Task: estimate the r2SCAN result for Sc6AsSe2S3 (C2/m, #12).
Answer: elastic constant (C11) 162 GPa, elastic constant (C12) 55.0 GPa, elastic constant (C13) 67.4 GPa, elastic constant (C22) 161 GPa, elastic constant (C23) 69.3 GPa and elastic constant (C33) 157 GPa

Q: What does r²SCAN+U give for RaGdMn2O5 (P4/mmm, #123)?
A: The unscreened plasma energy of free electrons is 2.62 eV, the least unscreened plasma energy over polarisations is 0.02 eV, the lowest plasmon is 1.45 eV, the interband onset is 3.08 eV, the width of clear window above plasmon is 1.63 eV and the sunlight absorbed by an opaque piece is 74 %.

Task: estimate the r2SCAN result for Ti3CrRh2 (Cmmm).
Answer: interband ε2 (3 eV) 17 and interband ε2 (5 eV) 12

Q: What does r2SCAN give for Al3O4F (Cc, #9)?
A: The nearest neighbours (Al–O) is 1.76 Å and the nearest neighbours (Al–F) is 1.87 Å.

Task: estimate the r2SCAN result for YScPt4Al2 (P-6m2, #187).
Answer: electrons per atom (filled shells, Al 3p) 2.2 and band centre from the Fermi level (filled shells, Al 3p) -3.73 eV

Task: estimate the r2SCAN result for TiTaNi6 (P-6m2, #187).
Answer: resistivity times mean free path along worst axis 34.9 ×10⁻¹⁶ Ω m²

Task: estimate the r²SCAN+U result for Pb2MgFeO6 (R3, #146).
Answer: resistivity times mean free path along worst axis 814 ×10⁻¹⁶ Ω m²

Task: estimate the r2SCAN result for Ba6Ge2O (P21/c, #14).
Answer: field gradient Vzz (Ge) 2.92 ×10²¹ V/m², field gradient's asymmetry (Ge) 0.69, quadrupole coupling size (Ge) 13.8 MHz, highest NQR line (Ge) 2.21 MHz, field gradient Vzz (O) 1.03 ×10²¹ V/m² and field gradient's asymmetry (O) 0.42